DFT results

When monoclinic Ta$_{2}$NbTe$_{6}$ (C2/m) is calculated with r2SCAN+rVV10, the shear modulus μ is 26 GPa and the E is 65 GPa.

When tetragonal Mg$_{2}$Rh$_{5}$AlB$_{2}$ (P4/mbm) is calculated with DFT-r2SCAN, the shear modulus μ is 103 GPa and the E is 263 GPa.